First-principles data

wurtzite GaN (#186), P atom occupying a N lattice site next to a Mn atom occupying a Ga lattice site, charge +1, spin 3/2, about Cs symmetry, nucleus: N with 1 Mn at 1.89 Å and 3 Ga at 1.98 to 1.99 Å, 1.89 Å from the atom with the most spin / DD-PBE0 on HSE06 geometries / isotropic part of the nitrogen-14 hyperfine tensor: -3.71 MHz / ¹⁴N anisotropic hyperfine constant b (A∥ = a + 2b): -2.35 MHz / ¹⁴N quadrupole coupling constant e²qQ/h: 1.03 MHz / net spin within the atom's Voronoi cell: -0.060 electrons